First-principles data

Mg3CdZn4Se8 in Pm, monoclinic by PBE -> average Se-site bond length (4 nearest neighbors) 2.554 angstrom
Mg2CdZnSe4 in Cm, monoclinic by PBE -> average Se-site bond length (4 nearest neighbors) 2.592 angstrom
Mg3Zn2Cd3Se8 in Pm by r²SCAN -> average Se-site bond length (4 nearest neighbors) 2.576 angstrom
SeSi3O8 in C2, monoclinic by PBEsol -> average Se-site bond length (4 nearest neighbors) 1.849 angstrom
Mg2CdSn5Se8 in Pm, monoclinic by rev-vdW-DF2 -> average Se-site bond length (4 nearest neighbors) 2.835 angstrom
CdSnCu2Se4 in C2, monoclinic by PBE+D3(BJ) -> average Se-site bond length (4 nearest neighbors) 2.687 angstrom